GW (G₀W₀@PBE) predicts that triclinic SnGeSeS3 (P1) has a computed band-gap energy of 2.88 eV.